First-principles data

## double perovskite Sr2AlTaO6 [Fm-3m]
LDA results
enthalpy of formation: -3.52 eV/atom